Calculations on Co_2 cluster on the clean InP(110) surface (lowest form found, including any reaction with the surface) with rev-vdW-DF2 (remark: the same calculation in r2SCAN+rVV10 missed its lab check; an atom lies within the surface; it reacts with the surface, and a lower structure may well be missing) yield a binding energy per atom against isolated adatoms (positive if bound) of 0.39 eV.
Calculations on a 2-atom Nb cluster on the bare α-Al₂O₃(0001) surface (lowest form found, unreacted with the surface) with r2SCAN+rVV10 (remark: this method missed its lab check) yield a binding energy per atom against isolated adatoms (positive if bound) of 0.72 eV, an energy to detach one atom as an isolated adatom of 1.44 eV, an energy per atom relative to the bulk metal of 2.86 eV and a binding energy per atom against free atoms (positive if bound) of 3.90 eV.
With RPBE, we obtain for a 4-atom Zn cluster on bare cubic TaN(100), distorted (lowest form found, unreacted with the surface) (remark: the same calculation in r2SCAN+rVV10 missed its lab check; a soft, vacancy-free slab, unlike the real crystal) a binding energy per atom against isolated adatoms (positive if bound) of 0.24 eV, an energy to detach one atom as an isolated adatom of 0.36 eV, an energy per atom relative to the bulk metal of 0.35 eV, a binding energy per atom against free atoms (positive if bound) of 0.39 eV and an energy to split into adsorbed clusters of 2 and 2 atoms of 0.53 eV.
Calculations on a 2-atom Co cluster on Si(100)-(2×1), with one OH and one H on each dimer, and every OH on the same side of the row (lowest form found, including any reaction with the surface) with HSE06+D3(BJ)//r2SCAN+rVV10 (remark: the same calculation in r2SCAN+rVV10 missed its lab check; an atom lies within the surface; it reacts with the surface, and a lower structure may well be missing) yield a binding energy per atom against isolated adatoms (positive if bound) of -0.03 eV and a binding energy per atom against free atoms (positive if bound) of 2.25 eV.
With r2SCAN+rVV10, we obtain for a 5-atom Co cluster on the β-Si₃N₄(101̄0) surface terminated by 4.5 NH₂ and 4.5 NH per nm² (lowest form found, unreacted with the surface) (remark: this method missed its lab check; may include a change of the surface itself; rests on an intact structure that is metastable against reacting with the surface; the program warned about an electronic state) a binding energy per atom against isolated adatoms (positive if bound) of 1.44 eV.
Calculations on Pd4/Ti(0001) (lowest form found, unreacted with the surface) with r2SCAN+rVV10 (remark: this method missed its lab check; a larger cell may hold a lower, longer shape; the slab's magnetism may be an artefact) yield a binding energy per atom against isolated adatoms (positive if bound) of 0.23 eV, an energy to detach one atom as an isolated adatom of 0.37 eV, a binding energy per atom against free atoms (positive if bound) of 5.22 eV and an energy to split into adsorbed clusters of 2 and 2 atoms of 0.44 eV.
With r2SCAN+rVV10, we obtain for a 3-atom Mn cluster on bare MgO(100) (lowest form found, unreacted with the surface) (remark: this method missed its lab check) a binding energy per atom against isolated adatoms (positive if bound) of 0.52 eV, an energy to detach one atom as an isolated adatom of 0.87 eV and a binding energy per atom against free atoms (positive if bound) of 1.50 eV.
With rev-vdW-DF2, we obtain for Mo_3 cluster on the clean GaN(101̄0) surface (lowest form found, unreacted with the surface) (remark: the same calculation in r2SCAN+rVV10 missed its lab check; the intact adatom is only metastable; rests on an intact structure that is metastable against reacting with the surface) a binding energy per atom against isolated adatoms (positive if bound) of 1.13 eV and an energy to detach one atom as an isolated adatom of 1.14 eV.
With HSE06+D3(BJ)//r2SCAN+rVV10, we obtain for Fe_6 on the (101) surface of α-cristobalite SiO₂ bearing 4.9 F atoms per nm² (lowest form found, unreacted with the surface) (remark: the same calculation in r2SCAN+rVV10 missed its lab check) a binding energy per atom against isolated adatoms (positive if bound) of 1.50 eV and a binding energy per atom against free atoms (positive if bound) of 1.72 eV.
Calculations on a 5-atom Re cluster on Ta(110) (lowest form found, unreacted with the surface) with RPBE (remark: the same calculation in r2SCAN+rVV10 missed its lab check) yield a binding energy per atom against isolated adatoms (positive if bound) of 0.12 eV, an energy to detach one atom as an isolated adatom of 0.34 eV, an energy per atom relative to the bulk metal of 0.61 eV, a binding energy per atom against free atoms (positive if bound) of 6.43 eV and an energy to split into adsorbed clusters of 3 and 2 atoms of 0.72 eV.
With DFT-PBEsol, we obtain for a 4-atom W cluster on bare wurtzite ZnO(10-10) (lowest form found, unreacted with the surface) (remark: the same calculation in r2SCAN+rVV10 missed its lab check; rests on an intact structure that is metastable against reacting with the surface) a binding energy per atom against isolated adatoms (positive if bound) of 2.22 eV and an energy to detach one atom as an isolated adatom of 3.45 eV.
Calculations on a 5-atom W cluster on bare IrO2(110) (lowest form found, unreacted with the surface) with r2SCAN+rVV10 (remark: this method missed its lab check; may include a change of the surface itself; rests on an intact structure that is metastable against reacting with the surface; the thin slab distorts) yield a binding energy per atom against isolated adatoms (positive if bound) of 0.37 eV.
Calculations on Zn_2 cluster adsorbed on bare tetragonal W₂N(001) adopting the β-Mo₂N structure (lowest form found, unreacted with the surface) with r2SCAN+rVV10 (remark: this method missed its lab check; the program warned about an electronic state; the slab's magnetism may be an artefact; the surface is metastable, as it has a lower form) yield a binding energy per atom against isolated adatoms (positive if bound) of -0.24 eV and an energy to detach one atom as an isolated adatom of -0.48 eV.
With DFT-PBEsol, we obtain for Bi_4 on Ru(0001) with 1 ML of H in fcc hollows (lowest form found, unreacted with the surface) (remark: the same calculation in r2SCAN+rVV10 missed its lab check; includes the adatoms' reaction with the surface's H) a binding energy per atom against isolated adatoms (positive if bound) of -0.14 eV and an energy to detach one atom as an isolated adatom of -0.31 eV.
Calculations on a 4-atom Sb cluster on bare TaC(100) (lowest form found, unreacted with the surface) with r2SCAN+rVV10 (remark: this method missed its lab check) yield a binding energy per atom against isolated adatoms (positive if bound) of -0.29 eV, an energy to detach one atom as an isolated adatom of -0.26 eV, a binding energy per atom against free atoms (positive if bound) of 3.08 eV and an energy to split into adsorbed clusters of 2 and 2 atoms of 1.03 eV.
Calculations on W_6 cluster on the clean NiAl(110) surface (lowest form found, unreacted with the surface) with RPBE (remark: the same calculation in r2SCAN+rVV10 missed its lab check; a larger cell may hold a lower, longer shape) yield a binding energy per atom against isolated adatoms (positive if bound) of 1.91 eV, an energy per atom relative to the bulk metal of 2.01 eV, a binding energy per atom against free atoms (positive if bound) of 5.64 eV, an energy to split into adsorbed clusters of 4 and 2 atoms of 2.45 eV and an energy to split into adsorbed clusters of 3 and 3 atoms of 2.25 eV.
Calculations on a 3-atom Bi cluster on monolayer WS2 (lowest form found, unreacted with the surface) with DFT-PBEsol (remark: the same calculation in r2SCAN+rVV10 missed its lab check) yield a binding energy per atom against isolated adatoms (positive if bound) of 1.75 eV, an energy to detach one atom as an isolated adatom of 2.47 eV and a binding energy per atom against free atoms (positive if bound) of 1.98 eV.
With DFT-PBEsol, we obtain for Bi_4 cluster on the clean RuO₂(110) surface (lowest form found, unreacted with the surface) (remark: the same calculation in r2SCAN+rVV10 missed its lab check; the slab's magnetism may be an artefact) a binding energy per atom against isolated adatoms (positive if bound) of 0.48 eV, an energy to detach one atom as an isolated adatom of 0.45 eV, a binding energy per atom against free atoms (positive if bound) of 3.21 eV and an energy to split into adsorbed clusters of 2 and 2 atoms of 0.09 eV.
With r2SCAN+rVV10, we obtain for Ni2/Ir(111) (lowest form found, unreacted with the surface) (remark: this method missed its lab check) a binding energy per atom against isolated adatoms (positive if bound) of 0.07 eV, an energy to detach one atom as an isolated adatom of 0.14 eV, an energy per atom relative to the bulk metal of 0.71 eV and a binding energy per atom against free atoms (positive if bound) of 4.13 eV.
With HSE06+D3(BJ)//r2SCAN+rVV10, we obtain for a 2-atom magnesium nucleus on the surface of monolayer MoSe₂ (lowest form found, unreacted with the surface) (remark: the same calculation in r2SCAN+rVV10 missed its lab check) a binding energy per atom against isolated adatoms (positive if bound) of 0.20 eV, an energy to detach one atom as an isolated adatom of 0.40 eV and a binding energy per atom against free atoms (positive if bound) of 0.70 eV.
With r2SCAN+rVV10, we obtain for a 2-atom Fe cluster on Ag(111) (lowest form found, unreacted with the surface) (remark: this method missed its lab check) a binding energy per atom against isolated adatoms (positive if bound) of 0.23 eV, an energy to detach one atom as an isolated adatom of 0.45 eV, an energy per atom relative to the bulk metal of 2.24 eV and a binding energy per atom against free atoms (positive if bound) of 2.65 eV.
With DFT-PBEsol, we obtain for Zn6/Cu(100) (lowest form found, unreacted with the surface) (remark: the same calculation in r2SCAN+rVV10 missed its lab check; a larger cell may hold a lower, longer shape) a binding energy per atom against isolated adatoms (positive if bound) of 0.14 eV, an energy to detach one atom as an isolated adatom of 0.22 eV, an energy per atom relative to the bulk metal of -0.19 eV, a binding energy per atom against free atoms (positive if bound) of 1.77 eV, an energy to split into adsorbed clusters of 4 and 2 atoms of 0.25 eV and an energy to split into adsorbed clusters of 3 and 3 atoms of 0.22 eV.
With rev-vdW-DF2, we obtain for a 2-atom ruthenium nucleus on the clean monoclinic WO₃(001) surface (lowest form found, unreacted with the surface) (remark: the same calculation in r2SCAN+rVV10 missed its lab check; an atom lies within the surface) a binding energy per atom against isolated adatoms (positive if bound) of 0.75 eV, an energy to detach one atom as an isolated adatom of 1.51 eV, an energy per atom relative to the bulk metal of 2.81 eV and a binding energy per atom against free atoms (positive if bound) of 4.35 eV.
With HSE06+D3(BJ)//r2SCAN+rVV10, we obtain for Nb_4 cluster adsorbed on a freestanding MoS₂ monolayer with a top-side S vacancy concentration of 1/16 (lowest form found, unreacted with the surface) (remark: the same calculation in r2SCAN+rVV10 missed its lab check; each separated part has a vacancy of its own; rests on an intact structure that is metastable against reacting with the surface; the flat form isn't level) a binding energy per atom against isolated adatoms (positive if bound) of -0.89 eV and an energy to split into adsorbed clusters of 2 and 2 atoms of -0.84 eV.
With DFT-PBEsol, we obtain for Re_4 cluster on the clean ZrN(100) surface (lowest form found, unreacted with the surface) (remark: the same calculation in r2SCAN+rVV10 missed its lab check) a binding energy per atom against isolated adatoms (positive if bound) of 1.70 eV, an energy to detach one atom as an isolated adatom of 3.23 eV, an energy per atom relative to the bulk metal of 2.26 eV, a binding energy per atom against free atoms (positive if bound) of 6.53 eV and an energy to split into adsorbed clusters of 2 and 2 atoms of 3.50 eV.
Calculations on Sb_5 cluster on the clean RuAl(110) surface (lowest form found, unreacted with the surface) with r2SCAN+rVV10 (remark: this method missed its lab check; the program warned about an electronic state; the slab's magnetism may be an artefact) yield a binding energy per atom against isolated adatoms (positive if bound) of 0.06 eV, an energy to detach one atom as an isolated adatom of 0.21 eV, a binding energy per atom against free atoms (positive if bound) of 4.40 eV and an energy to split into adsorbed clusters of 3 and 2 atoms of 0.26 eV.
With DFT-PBEsol, we obtain for Al_5 on unpassivated Ge(100) p(2×2) (buckled-dimer reconstruction) (lowest form found, unreacted with the surface) (remark: the same calculation in r2SCAN+rVV10 missed its lab check; the intact adatom is only metastable; a much lower form may have been missed; rests on an intact structure that is metastable against reacting with the surface; the flat form isn't level) a binding energy per atom against isolated adatoms (positive if bound) of 0.57 eV.
Calculations on an adsorbed In2 cluster on fully H-capped 4H-SiC(0001) (one Si–H bond per top-layer Si) (lowest form found, unreacted with the surface) with r2SCAN+rVV10 (remark: this method missed its lab check) yield a binding energy per atom against isolated adatoms (positive if bound) of 0.62 eV, an energy to detach one atom as an isolated adatom of 1.23 eV and a binding energy per atom against free atoms (positive if bound) of 0.97 eV.
With r2SCAN+rVV10, we obtain for Zn_5 on ML 1T-PtSe₂ (lowest form found, unreacted with the surface) (remark: this method missed its lab check; the flat form isn't level) a binding energy per atom against isolated adatoms (positive if bound) of 0.36 eV, an energy to detach one atom as an isolated adatom of 0.61 eV, an energy per atom relative to the bulk metal of 0.99 eV, a binding energy per atom against free atoms (positive if bound) of 0.70 eV and an energy to split into adsorbed clusters of 3 and 2 atoms of 0.85 eV.
Calculations on a 6-atom In cluster on bare rutile TiO2(110) (lowest form found, unreacted with the surface) with HSE06+D3(BJ)//r2SCAN+rVV10 (remark: the same calculation in r2SCAN+rVV10 missed its lab check; a larger cell may hold a lower, longer shape; the program warned about an electronic state; depends on the slab's thickness; the flat form isn't level) yield a binding energy per atom against isolated adatoms (positive if bound) of -0.23 eV, a binding energy per atom against free atoms (positive if bound) of 2.16 eV and an energy to split into adsorbed clusters of 4 and 2 atoms of -0.70 eV.
Calculations on Nb_5 cluster on the clean TiC(100) surface (lowest form found, unreacted with the surface) with RPBE (remark: the same calculation in r2SCAN+rVV10 missed its lab check) yield a binding energy per atom against isolated adatoms (positive if bound) of 0.94 eV, an energy to detach one atom as an isolated adatom of 0.83 eV, an energy per atom relative to the bulk metal of 1.18 eV and a binding energy per atom against free atoms (positive if bound) of 5.21 eV.
Calculations on a 5-atom Nb cluster on Mo(110) (lowest form found, unreacted with the surface) with RPBE (remark: the same calculation in r2SCAN+rVV10 missed its lab check) yield a binding energy per atom against isolated adatoms (positive if bound) of 0.48 eV, an energy to detach one atom as an isolated adatom of 0.36 eV, an energy per atom relative to the bulk metal of 0.21 eV, a binding energy per atom against free atoms (positive if bound) of 6.18 eV and an energy to split into adsorbed clusters of 3 and 2 atoms of 0.72 eV.